DFT results

Compound; Symmetry; Case; Method; Result
Cd2SeS; No. 122; -; r2SCAN+rVV10; "shear modulus G 15 GPa; modulus of elasticity 42 GPa"
SrZrF6; No. 67; -; r2SCAN meta-GGA; ΔE_f -4.18 eV atom⁻¹
CuIn3Al8Sb12; No. 1; (1-10) slab; r2SCAN+rVV10; E_surf 0.75 J/m²
DyPdGa; No. 62; -; r2SCAN meta-GGA; "shear modulus G 26 GPa; modulus of elasticity 73 GPa"